Crystal, Case, Functional, Remark, Result
amorphous Al₂O₃ sandwiched between Mo(110) electrodes with 6.2 additional O atoms/nm², Mo atom (bonded to 2 O at 2.15 to 2.25 Å and 7 Mo at 2.54 to 3.12 Å; 3.0 Å from the defect's centre; in the electrode's outer plane) at La on Mo's site (0.6 Å outside the electrode's outer plane) in a stack, LAK ΔSCF on r²SCAN geometries, "atoms' shifts narrowly missed their lab check; one small model of the interface; the stack has a lower, rebuilt form", core-level Mo 3d binding-energy shift (relative to the same atom without the defect) -0.34 eV
bixbyite In₂O₃, "C_O-Mo_In complex, charge +3, on the In site with 6 O at 2.18 Å, atom: Mo with 1 C at 1.82 Å and 5 O at 2.02 to 2.13 Å, part of the defect", r²SCAN ΔSCF, "such values missed their lab check, which had only other elements; less sure, as charge may have moved towards the hole", core-level Mo 3d binding-energy shift (relative to Mo on In's site at charge +3) -2.31 eV; final-state (screening) part of the Mo 3d shift (relative to Mo on In's site at charge +3) 0.01 eV